Relaxed structures from a DFT study of chd adsorbed on Ru(0001) precovered with 2.9 PF3 per nm²

They can include metastable forms and reference structures, such as a clean host or a free molecule. Learned potentials proposed many of the starting structures, and made any amorphous part.

A slab (C6F9H8P3Ru64), relaxed in rev-vdW-DF2 with the first 32 atoms held:
90
Lattice="10.8425 0 0 -5.4212 9.3898 0 0 0 22.5" pbc="T T F"
Ru 0 1.565 6
Ru 2.711 1.565 6
Ru 5.421 1.565 6
Ru 8.132 1.565 6
Ru -1.355 3.912 6
Ru 1.355 3.912 6
Ru 4.066 3.912 6
Ru 6.777 3.912 6
Ru -2.711 6.26 6
Ru 0 6.26 6
Ru 2.711 6.26 6
Ru 5.421 6.26 6
Ru -4.066 8.607 6
Ru -1.355 8.607 6
Ru 1.355 8.607 6
Ru 4.066 8.607 6
Ru 1.355 0.783 8.138
Ru 4.066 0.783 8.138
Ru 6.777 0.783 8.138
Ru 9.487 0.783 8.138
Ru 0 3.13 8.138
Ru 2.711 3.13 8.138
Ru 5.421 3.13 8.138
Ru 8.132 3.13 8.138
Ru -1.355 5.477 8.138
Ru 1.355 5.477 8.138
Ru 4.066 5.477 8.138
Ru 6.777 5.477 8.138
Ru -2.711 7.825 8.138
Ru 0 7.825 8.138
Ru 2.711 7.825 8.138
Ru 5.421 7.825 8.138
Ru 0.003 1.559 10.268
Ru 2.713 1.566 10.269
Ru 5.421 1.564 10.269
Ru 8.139 1.568 10.271
Ru -1.354 3.903 10.264
Ru 1.364 3.917 10.251
Ru 4.074 3.9 10.268
Ru 6.78 3.894 10.272
Ru -2.706 6.26 10.271
Ru 0.009 6.265 10.269
Ru 2.711 6.263 10.263
Ru 5.43 6.261 10.265
Ru -4.049 8.599 10.27
Ru -1.343 8.595 10.252
Ru 1.365 8.597 10.271
Ru 4.059 8.596 10.252
Ru 4.057 0.783 12.325
Ru 9.489 0.8 12.315
Ru 0.004 3.139 12.304
Ru 2.71 3.136 12.309
Ru 5.422 3.123 12.325
Ru 8.124 3.129 12.327
Ru 6.789 5.437 12.319
Ru 1.363 5.484 12.321
Ru 0.011 7.809 12.326
Ru 2.684 7.811 12.328
Ru 5.435 7.85 12.35
Ru 1.355 0.825 12.366
Ru 6.788 0.781 12.447
Ru 4.056 5.462 12.438
Ru -2.739 7.784 12.384
Ru -1.339 5.455 12.451
H 3.787 0.671 14.313
C 0.456 0.28 14.445
C -3.54 7.642 14.441
C 5.936 8.22 14.427
C 1.627 1.09 14.549
P 6.783 0.843 14.636
P -1.007 5.056 14.586
P 3.905 5.246 14.612
H 10.327 0.755 14.656
H -3.58 6.581 14.722
H 1.458 2.137 14.815
C 2.924 0.501 15.046
H 5.146 7.723 15.003
F -0.381 3.654 15.071
F 3.172 3.99 15.277
F 6.011 1.997 15.418
H -1.576 7.959 15.371
C -2.58 8.403 15.364
F 8.137 0.96 15.471
F 5.216 5.161 15.512
F -0.038 5.963 15.461
F 3.168 6.351 15.489
F 0.756 9.025 15.476
F -2.207 5.026 15.632
H 3.282 1.078 15.917
H -2.979 8.296 16.394

A slab (C6F9H8P3Ru64), relaxed in rev-vdW-DF2 with the first 32 atoms held:
90
Lattice="10.8425 0 0 -5.4212 9.3898 0 0 0 22.5" pbc="T T F"
Ru 0 1.565 6
Ru 2.711 1.565 6
Ru 5.421 1.565 6
Ru 8.132 1.565 6
Ru -1.355 3.912 6
Ru 1.355 3.912 6
Ru 4.066 3.912 6
Ru 6.777 3.912 6
Ru -2.711 6.26 6
Ru 0 6.26 6
Ru 2.711 6.26 6
Ru 5.421 6.26 6
Ru -4.066 8.607 6
Ru -1.355 8.607 6
Ru 1.355 8.607 6
Ru 4.066 8.607 6
Ru 1.355 0.783 8.138
Ru 4.066 0.783 8.138
Ru 6.777 0.783 8.138
Ru 9.487 0.783 8.138
Ru 0 3.13 8.138
Ru 2.711 3.13 8.138
Ru 5.421 3.13 8.138
Ru 8.132 3.13 8.138
Ru -1.355 5.477 8.138
Ru 1.355 5.477 8.138
Ru 4.066 5.477 8.138
Ru 6.777 5.477 8.138
Ru -2.711 7.825 8.138
Ru 0 7.825 8.138
Ru 2.711 7.825 8.138
Ru 5.421 7.825 8.138
Ru 0.004 1.569 10.243
Ru 2.722 1.557 10.253
Ru 5.422 1.562 10.268
Ru 8.138 1.551 10.268
Ru -1.351 3.908 10.261
Ru 1.356 3.915 10.26
Ru 4.079 3.903 10.27
Ru 6.777 3.908 10.28
Ru 0.009 6.246 10.27
Ru -2.708 6.256 10.254
Ru 2.705 6.251 10.269
Ru 5.432 6.254 10.281
Ru -4.053 8.596 10.263
Ru -1.352 8.611 10.264
Ru 1.371 8.601 10.262
Ru 4.079 8.594 10.279
Ru 1.347 0.806 12.289
Ru 4.075 0.787 12.314
Ru 6.772 0.768 12.32
Ru 9.493 0.761 12.311
Ru 0.003 3.139 12.315
Ru 5.425 3.089 12.324
Ru -1.338 5.455 12.312
Ru 1.322 5.467 12.325
Ru 4.043 5.491 12.342
Ru -2.721 7.837 12.329
Ru 2.703 7.835 12.315
Ru 2.7 3.105 12.443
Ru 6.735 5.444 12.442
Ru 0.007 7.82 12.437
Ru 5.44 7.867 12.388
Ru 8.157 3.092 12.45
H 3.611 5.638 14.171
C -4.055 7.467 14.333
C 5.843 5.185 14.547
C 6.985 6.039 14.527
H -3.171 8.129 14.475
P 8.383 2.642 14.585
P 2.511 2.798 14.599
P -0.068 7.885 14.622
C 5.495 8.059 14.563
H 5.504 9.118 14.831
H 5.995 4.164 14.901
H -2.894 5.699 14.909
C 4.491 5.759 14.915
F 9.294 1.433 15.118
F 1.795 1.501 15.209
C 4.515 7.222 15.347
H 3.506 7.655 15.298
F -0.585 6.619 15.444
F -0.985 8.95 15.379
F 7.118 2.258 15.481
F 3.81 2.696 15.521
F 1.741 3.85 15.516
F 1.231 8.14 15.507
F -1.863 3.724 15.591
H 4.076 5.134 15.722
H 4.82 7.26 16.413

A slab (C6F9H8P3Ru64), relaxed in rev-vdW-DF2 with the first 32 atoms held:
90
Lattice="10.8425 0 0 -5.4212 9.3898 0 0 0 22.5" pbc="T T F"
Ru 0 1.565 6
Ru 2.711 1.565 6
Ru 5.421 1.565 6
Ru 8.132 1.565 6
Ru -1.355 3.912 6
Ru 1.355 3.912 6
Ru 4.066 3.912 6
Ru 6.777 3.912 6
Ru -2.711 6.26 6
Ru 0 6.26 6
Ru 2.711 6.26 6
Ru 5.421 6.26 6
Ru -4.066 8.607 6
Ru -1.355 8.607 6
Ru 1.355 8.607 6
Ru 4.066 8.607 6
Ru 1.355 0.783 8.138
Ru 4.066 0.783 8.138
Ru 6.777 0.783 8.138
Ru 9.487 0.783 8.138
Ru 0 3.13 8.138
Ru 2.711 3.13 8.138
Ru 5.421 3.13 8.138
Ru 8.132 3.13 8.138
Ru -1.355 5.477 8.138
Ru 1.355 5.477 8.138
Ru 4.066 5.477 8.138
Ru 6.777 5.477 8.138
Ru -2.711 7.825 8.138
Ru 0 7.825 8.138
Ru 2.711 7.825 8.138
Ru 5.421 7.825 8.138
Ru -2.707 6.262 10.248
Ru 0.001 1.569 10.258
Ru 2.726 1.56 10.263
Ru 5.428 1.566 10.268
Ru 8.144 1.566 10.282
Ru -1.35 3.914 10.289
Ru 1.371 3.902 10.255
Ru 4.08 3.901 10.269
Ru 6.783 3.892 10.256
Ru 0.008 6.252 10.28
Ru 2.718 6.263 10.257
Ru 5.435 6.257 10.269
Ru -4.058 8.598 10.27
Ru -1.346 8.615 10.258
Ru 1.369 8.599 10.255
Ru 4.081 8.608 10.261
Ru 9.503 0.747 12.316
Ru 4.069 0.795 12.319
Ru 0.051 3.137 12.306
Ru 2.721 3.122 12.321
Ru 5.393 3.104 12.325
Ru 1.362 5.471 12.308
Ru -2.677 7.832 12.327
Ru 0.028 7.83 12.295
Ru 2.727 7.831 12.313
Ru 5.406 7.841 12.316
Ru 8.147 3.125 12.419
Ru -1.291 5.511 12.394
Ru 4.048 5.481 12.436
Ru 6.787 5.488 12.353
Ru 6.765 0.749 12.455
Ru 1.355 0.779 12.454
H 8.932 2.617 13.979
C -2.261 6.264 14.332
C 7.239 4.17 14.429
C 7.28 5.614 14.449
H -2.231 7.36 14.507
P 6.539 0.37 14.595
P 1.29 0.832 14.639
C -1.055 5.522 14.567
P 3.686 5.574 14.594
H 6.295 3.72 14.747
C 8.457 3.379 14.793
H -0.177 6.105 14.86
H 6.486 6.164 14.958
H -0.265 3.618 15.203
F 2.213 5.59 15.217
F 0.267 8.521 15.161
C -1.196 4.202 15.283
F -0.09 1.052 15.414
F 7.81 0.113 15.522
F 2.114 1.92 15.459
H 8.178 2.598 15.517
F 4.235 6.798 15.458
F -3.669 8.969 15.516
F 5.86 1.454 15.554
F 4.24 4.434 15.564
H -1.342 4.403 16.364

A slab (C6F9H8P3Ru64), relaxed in rev-vdW-DF2 with the first 32 atoms held:
90
Lattice="10.8425 0 0 -5.4212 9.3898 0 0 0 22.5" pbc="T T F"
Ru 0 1.565 6
Ru 2.711 1.565 6
Ru 5.421 1.565 6
Ru 8.132 1.565 6
Ru -1.355 3.912 6
Ru 1.355 3.912 6
Ru 4.066 3.912 6
Ru 6.777 3.912 6
Ru -2.711 6.26 6
Ru 0 6.26 6
Ru 2.711 6.26 6
Ru 5.421 6.26 6
Ru -4.066 8.607 6
Ru -1.355 8.607 6
Ru 1.355 8.607 6
Ru 4.066 8.607 6
Ru 1.355 0.783 8.138
Ru 4.066 0.783 8.138
Ru 6.777 0.783 8.138
Ru 9.487 0.783 8.138
Ru 0 3.13 8.138
Ru 2.711 3.13 8.138
Ru 5.421 3.13 8.138
Ru 8.132 3.13 8.138
Ru -1.355 5.477 8.138
Ru 1.355 5.477 8.138
Ru 4.066 5.477 8.138
Ru 6.777 5.477 8.138
Ru -2.711 7.825 8.138
Ru 0 7.825 8.138
Ru 2.711 7.825 8.138
Ru 5.421 7.825 8.138
Ru 0.01 1.555 10.273
Ru 2.713 1.551 10.267
Ru 5.423 1.561 10.264
Ru 8.143 1.553 10.262
Ru -1.344 3.916 10.268
Ru 1.371 3.912 10.278
Ru 4.075 3.915 10.253
Ru 6.778 3.904 10.268
Ru 0.007 6.249 10.27
Ru 2.714 6.247 10.262
Ru -2.697 6.251 10.26
Ru 5.423 6.267 10.254
Ru -4.06 8.611 10.265
Ru -1.342 8.604 10.271
Ru 1.357 8.599 10.258
Ru 4.077 8.606 10.263
Ru 1.33 0.76 12.325
Ru 9.511 0.768 12.322
Ru 2.739 3.142 12.331
Ru 5.49 3.156 12.332
Ru 8.135 3.158 12.312
Ru -1.329 5.48 12.321
Ru 1.351 5.489 12.327
Ru 4.09 5.48 12.311
Ru 6.762 5.472 12.305
Ru 0 7.784 12.322
Ru 5.423 7.837 12.321
Ru 4.059 0.8 12.406
Ru 6.774 0.814 12.359
Ru 0.008 3.125 12.446
Ru -2.72 7.794 12.441
Ru 2.729 7.801 12.441
H 3.159 3.282 14.294
C 6.389 1.347 14.434
C 6.195 2.82 14.375
C 5.171 0.57 14.523
C 3.885 1.186 14.591
P -0.016 3.125 14.634
H 7.139 3.353 14.601
P -3.013 7.339 14.57
P 2.923 7.659 14.619
H -0.169 8.904 14.795
H 3.069 0.55 14.936
H 7.257 0.971 14.988
C 3.748 2.628 15.03
F 7.218 5.935 15.057
C 5.084 3.314 15.307
H 4.982 4.406 15.266
F 3.694 6.446 15.311
F 0.636 1.912 15.439
F 3.652 8.811 15.443
F -1.381 3.149 15.456
F 0.701 4.282 15.459
F -3.959 8.236 15.483
F -1.78 7.314 15.58
F 1.635 7.574 15.551
H 3.094 2.671 15.918
H 5.386 3.058 16.344
